First-principles data

At the r2SCAN level, Y3BC3 (P4/mmm) shows a density of states at the Fermi energy of 0.16 per eV per atom.
At the r2SCAN+rVV10 level, Ta4MoSe9S (R3m) shows a density of states at the Fermi energy of 0.40 per eV per atom.
According to r2SCAN, Sc2Hf2Zr (R-3m) has a density of states at the Fermi energy of 1.26 per eV per atom.
At the r2SCAN+rVV10 level, In5GaBi2 (Pbam) shows a density of states at the Fermi energy of 0.47 per eV per atom.
According to r2SCAN, Mn2IrGa (P4/mmm) has a density of states at the Fermi energy of 0.50 per eV per atom.
According to r2SCAN, VPt12Al3 (P4/mmm) has a density of states at the Fermi energy of 0.63 per eV per atom.
At the r2SCAN level, Mg2Pd3 (P4/mmm) shows a density of states at the Fermi energy of 0.34 per eV per atom.
According to r2SCAN, Zr2GeSi (P21/m) has a density of states at the Fermi energy of 0.20 per eV per atom.
According to r2SCAN, Sc2Cu2Ge3 (Cmcm) has a density of states at the Fermi energy of 0.26 per eV per atom.
According to r2SCAN, Mg3ZnAl (C2/m) has a density of states at the Fermi energy of 0.31 per eV per atom.
According to r2SCAN, TiTa8W2 (C2/m) has a density of states at the Fermi energy of 1.03 per eV per atom.
At the r2SCAN level, Ni12Al3Ge (P4/mmm) shows a density of states at the Fermi energy of 0.59 per eV per atom.
At the r2SCAN level, Mg2Ag6Zn3 (C2/m) shows a density of states at the Fermi energy of 0.28 per eV per atom.
According to r2SCAN, Zr6Co2Ga (Immm) has a density of states at the Fermi energy of 0.80 per eV per atom.
According to r2SCAN, BaLa2Zn3 (P4/mmm) has a density of states at the Fermi energy of 0.70 per eV per atom.
According to r2SCAN, Ba3SbO6 (P21/c) has a density of states at the Fermi energy of 0.34 per eV per atom.
At the r2SCAN level, Hf5MnSn2 (I4/mcm) shows a density of states at the Fermi energy of 0.59 per eV per atom.
At the r2SCAN level, Na3GaNp3S8 (R-3m) shows a density of states at the Fermi energy of 0.16 per eV per atom.
At the r2SCAN level, La3Zr2TaN6 (C2/m) shows a density of states at the Fermi energy of 0.30 per eV per atom.
At the r2SCAN level, La10Sn3Ge3 (P-62m) shows a density of states at the Fermi energy of 0.68 per eV per atom.
According to r2SCAN, CoGa2Al (Cmcm) has a density of states at the Fermi energy of 0.26 per eV per atom.
According to r2SCAN, Ta4Nb4W (I4/mmm) has a density of states at the Fermi energy of 1.13 per eV per atom.
According to r2SCAN, Y7PtS5 (Cmcm) has a density of states at the Fermi energy of 0.44 per eV per atom.
At the r2SCAN level, La2Mg3Ag9 (C222) shows a density of states at the Fermi energy of 0.45 per eV per atom.